DFT results

According to r²SCAN+rVV10, RbK₂Mg₂Cl₇ (rubidium potassium magnesium chloride) (No. 139) has a volume of 26 Å³/atom.
According to r2SCAN meta-GGA, intermetallic YbAu (No. 62) has a reflectance (λ = 450 nm) of 48 %, a reflectance (λ = 550 nm) of 60 %, a reflectance (λ = 633 nm) of 67 % and a reflectance (λ = 650 nm) of 67 %.
At the r2SCAN meta-GGA level, Ag2MgInS4 (I-4) shows a free-carrier plasma frequency of 1.85 eV, a Fermi velocity v_F (rms) of 1.85 ×10⁵ m/s, a ρ_0λ product of 29.9 ×10⁻¹⁶ Ω m², a plasma frequency along the direction where it is lowest of 1.83 eV, a ħω_p (max) of 1.91 eV and a ρ_0λ along the best axis of 28.5 ×10⁻¹⁶ Ω m².
At the r2SCAN meta-GGA level, intermetallic ScCoSn (No. 189) shows a volume of 17 Å³/atom.
According to r2SCAN meta-GGA, BaHg2(BO3)2 (P-1) has an electron density-of-states effective mass of 0.79 m_0, a N_c at 300 K of 1.8e+19 cm⁻³, a spacing of the two lowest CBs of 2.69 eV, a m_h* of 2.8 m_0, a density of states effective mass of holes of 5.5 m_0 and a N_V (300 K) of 3.2e+20 cm⁻³.
According to r²SCAN+rVV10, Sc₅Se₈ (scandium selenide) (No. 12) has a nearest-neighbour Sc–Se distance of 2.60 Å.
At the r2SCAN meta-GGA level, BiSnF₇ (bismuth tin fluoride) (No. 14) shows a stiffness matrix element C11 of 76.9 GPa, a stiffness matrix element C12 of 21.8 GPa, a stiffness matrix element C13 of 37.8 GPa, a stiffness matrix element C22 of 51.4 GPa, a stiffness matrix element C23 of 34.8 GPa and a stiffness matrix element C33 of 87.0 GPa.
According to HSE06 hybrid DFT, beta-Cu₂P₂O₇ has a highest Cu on-site moment magnitude within atom-centered spheres of 0.79 μ_B.
At the r²SCAN+U level, CaMo₂O₄ (calcium molybdenum oxide) (No. 62) shows a 4d orbital population per Mo atom (occupied states) of 4.1, an occupied Mo 4d band centre relative to the VBM of -2.93 eV, a 2p orbital population per O atom (occupied states) of 5.1 and an occupied O 2p band centre relative to the VBM of -4.02 eV.
At the r2SCAN meta-GGA level, Ti₄PN₃ (No. 194) shows a reflectance (λ = 450 nm) of 51 %, a reflectance (λ = 550 nm) of 64 %, a reflectance (λ = 633 nm) of 73 % and a reflectance (λ = 650 nm) of 74 %.
At the r2SCAN meta-GGA level, intermetallic Y₂CoIr (No. 225) shows a reflectance (λ = 450 nm) of 47 %, a reflectance (λ = 550 nm) of 50 %, a reflectance (λ = 633 nm) of 57 % and a reflectance (λ = 650 nm) of 57 %.
According to r2SCAN meta-GGA, Sr₂Ni₄InAs₃ (strontium nickel indium arsenide) (No. 115) has a N(E_F) of 0.66 per eV per atom.